Simulation summary

EAM (force field) predicts that PtAgCu4 in Pm (remark: without LO-TO splitting) has a highest phonon wavenumber at q = 0 (without LO–TO splitting) of 254 cm⁻¹.
SevenNet-0 (machine-learned potential) predicts that Mg2SnSe3 in P-3m1 (remark: without LO-TO splitting) has a highest phonon wavenumber at q = 0 (without LO–TO splitting) of 273 cm⁻¹.
DFT-PBE predicts that GaAlO3 in R-3, no. 148 (+1.6% equibiaxial strain in (0001), other strain components zero) (remark: without LO-TO splitting) has a highest phonon wavenumber at q = 0 (without LO–TO splitting) of 654 cm⁻¹.
DFT (LDA) gives TaMoS4 in P-6m2, no. 187 (remark: without LO-TO splitting) a highest phonon wavenumber at q = 0 (without LO–TO splitting) of 451 cm⁻¹.